First-principles data

formula; symmetry; method; remark; highest optical phonon frequency at Γ [cm-1]
ReC2; P63/mmc; PET-OMat-S (machine-learned potential); without LO-TO splitting; 710